DFT results

At the r²SCAN level, Y4As2PSb [Cmmm, orthorhombic] shows a formation energy of -1.72 eV/atom.
According to WC, an ultrathin sheet of YInI6 has an electron affinity of 4.53 eV.
According to PBEsol, In2Ga3P4As [Cm, monoclinic] has a hole mass (harmonic mean over directions) of 0.149 m_e, a shear modulus (Hill average) of 41.07 GPa, a Young's modulus (Hill average) of 103.9 GPa, a Poisson's ratio (Hill average) of 0.265 and a Vickers hardness (empirical estimate) of 6.201 GPa.
According to PET-MAD-S 1.6 (machine-learned potential), Ag8AlGa5 [Pm, monoclinic] has a bulk modulus of 77 GPa.
At the r²SCAN level, the (100) surface of LaAgCuGe2 [I-4m2] (4.3 Å film) shows a density of states within about 0.2 eV of the Fermi level of 0.425 states/eV per atom.
According to PET-OMat-S (machine-learned potential), a neutral Se vacancy (site 1 of 5) in HfZr4Se10 [C2/m] (30-atom cell, from the pure elements) (remark: doubtful: it includes the strain energy of another functional's geometry) has a formation energy of 2.65 eV.
At the EAM (force field) level, TiTaAl [P63/mmc] shows a volume of 18.2 Å³/atom.
At the PET-OMat-S (machine-learned potential) level, the neutral As vacancy in Sc5As3 [P63/mcm, hexagonal] (32-atom supercell, As-rich conditions) shows a formation energy of 3.99 eV.
At the PBEsol level, β-MoB2 shows a density of states within about 0.4 eV of the Fermi level of 0.293 states/eV per atom.
At the HSE06 level, TiIr2Al8 [Immm, orthorhombic] shows a shear modulus (Hill average) of 96.79 GPa, a Young's modulus (Hill average) of 236.8 GPa and a Poisson's ratio (Hill average) of 0.224.
At the PBEsol level, the (010) face of imiterite (Ag2HgS2) [P21/c, monoclinic] (film thickness 7.9 Å) shows a surface energy of 0.50 J/m2.
At the HISS level, the (101) surface of Nb4VGa3 [I4/mcm] (11.1 Å film) shows a calculated band gap of 0.00 eV.